DFT results

1. Li3AgCl3Br [#107], (1 0 0) surface plane, 5.2 Å thick film: HSE03 electron affinity (EA) 2.75 eV
2. D019 Mg3Sn, (0001) surface plane, 7.7 Å thick film: DFT-LDA specific surface energy 0.59 J/m^2
3. SnGeBi2Sb2Te8, 2D sheet: DFT (PBEsol) (remark: doubtful) electron affinity (EA) 4.36 eV
4. Cu3TeS3Cl [#8], neutral missing Te atom (VTe), 32-atom supercell at +0.5% equibiaxial strain parallel to (11-20), pure elements as reservoirs: DFT (PBE) energy of formation 1.59 eV
5. HfSnO4 [#65], (1 0 0) surface plane, 6.8 Å thick film: DFT (PBEsol) electron affinity (EA) 5.93 eV
6. TiGeSi [#43], (0 1 0) surface plane, 6.5 Å thick film: r2SCAN meta-GGA vacuum work function 3.93 eV
7. Cs2Rb2Au7Sn2 [R3m]: r2SCAN meta-GGA E_form -0.41 eV/atom
8. PbBi2Te4, sheet: DFT (PBEsol) electron affinity (EA) 4.42 eV